First-principles data

crystal & symmetry & case & method & remark & result \\
\hline
AgCu₆ intermetallic & Immm & (0 1 0) slab, 7.0 Å thick film & vdW-DF-cx & doubtful: it includes the strain energy of another functional's geometry & surface energy 2.05 J/m² \\
silver mercury tin telluride (Ag₂HgSnTe₄) & I4̄2m & neutral tellurium vacancy defect (Vac_Te), supercell size: 32 atoms & DFT-HSE06 & - & calculated widest gap near the Fermi level 0.505 eV; calculated gap between filled and empty levels 0.505 eV \\